First-principles data

Y3Rh2Ir (P4/mmm) by DFT (r2SCAN) => minimum Y–Ir interatomic distance 2.95 Å, minimum Y–Rh interatomic distance 2.95 Å
Y6GeSe2S3 (C2/m) by DFT (r2SCAN) => real relative permittivity (n² − k²) at 633 nm 1.1, imaginary part of the dielectric function at 633 nm 3.0
V2OF7 (Cm) by r2SCAN+U+rVV10 => effective mass of holes normal to the (100) plane 4.8 m0
RuOI2 (Immm) by r2SCAN+rVV10 => absolute value of the nuclear quadrupole coupling constant of oxygen 2.19 MHz, highest O NQR frequency 0.658 MHz, EFG Vzz (I) -66.9 ×10²¹ V/m², EFG asymmetry parameter η at the I site 0.17, absolute value of the nuclear quadrupole coupling constant of iodine 1113 MHz, highest I NQR frequency 332 MHz